Task: estimate the DD-r2SCAN result for Zr(Hf) in m-HfO2 (μ_tot(q = 0) = 0 μB, μ_tot(q = -1) = 1 μB) (remark: from an extrapolated curve; such barriers missed their lab check, and real ones can be far lower).
Answer: classical electron-capture energy barrier from the crossing of the configuration-coordinate curves, initial charge 0 0.03 eV and Marcus barrier height for electron trapping at the defect with charge 0 0.04 eV